Calculated properties

Ge2TeS (Pc) by PBE -> computed band gap 0.45 eV
ZrNb2I6 (P-1) by r2SCAN+D4 -> net moment 0.00 μB per atom
Zn₂Sm (Imma, no. 74) by PBE (remark: 4f moments left out) -> net moment 0.00 μB per atom
Zn₂La (P6/mmm, no. 191) by PBE -> bulk modulus 51 GPa
vacancy-ordered double perovskite cesium tellurium iodide by PBE -> volume 49.1 Å³ per atom
P₄S₁₃ (P1, no. 1) by r2SCAN+D4 -> lowest optical vibration at Γ 36 cm⁻¹, highest vibration at Γ, without the longitudinal shift 716 cm⁻¹
VNa₃NF₅ (P1̄, no. 2) by r2SCAN+U -> largest atomic moment 1.61 μB, magnetisation 0.00 T, lead of parallel spins over the best other order -317 meV per magnetic atom
SrReO3 (Pm-3m) by r2SCAN linear response -> magnon bandwidth by linear response 365 meV, Curie-Weiss temperature by linear response -1177 K, magnon speed by linear response 125.7 km/s